First-principles data

Formula; Symmetry; System; Functional; Surface energy σ [J/m2]
CrPSe₃; C2/m; (100) face; r2SCAN+rVV10; 0.17